PBEsol gives ScIrSi$_{3}$ [I4mm] a lattice constant a of 4.057 Å, a lattice constant c of 9.781 Å, a density of 6.630 g/cm³, a mean distance to the nearest neighbour of 2.437 Å, a shortest distance from Si to its first shell of neighbours of 2.279 Å and a longest distance from Si to its first shell of neighbours of 2.501 Å.
CHGNet 0.3.0 (machine-learned potential) gives ordered ZnSe$_{0.5}$S$_{0.5}$ [P$\bar{4}$m2] (biaxially strained by +2% in the (001) plane, cell otherwise fixed) a lowest optical phonon at the zone centre (negative if imaginary) of 98.11 cm⁻¹.